Simulation summary

RbY2InS4 [#187] (+2% (11-20) biaxial strain) was studied in PBEsol, where its computed smallest direct gap equals 2.230 eV.
Within HSE06, ZrFeRhGa [#216] (+0.75% (001) biaxial strain) (remark: doubtful) is found to have a computed smallest direct gap of 0.789 eV.
rubidium tantalate [#148] (with the lattice vectors of KTaO3) was studied in PBEsol, where its computed smallest direct gap equals 4.385 eV.
cubic diamond (carbon) (ε_biax = +3% in the (110) plane, all other strains zero) was studied in LDA, where its computed smallest direct gap equals 4.818 eV. Measurements on unstrained C (diamond, Fd-3m) find a smallest direct gap of 7.3 eV (Γ25'v to Γ15c).
InAlN2 [#156] was studied in PBEsol, where its computed smallest direct gap equals 0.932 eV. When Al0.5In0.5N (alloy, wurtzite, P63mc) is measured, the optical gap is 2.56 eV (film, sputtered on sapphire, degenerate n-type 10^20-10^21 cm-3, Burstein-Moss shifted).
Within r²SCANh, Ga7P4Sb3 [#160] is found to have a computed smallest direct gap of 0.215 eV.
Within HISS+SOC, Cu3TaS2Te2 [#35] (ε_[010] = +1.5%, uniaxial) is found to have a computed smallest direct gap of 2.756 eV.
Within PBEsol0+SOC, Mg3Hg3Se5Te [#156] is found to have a computed smallest direct gap of 0.597 eV.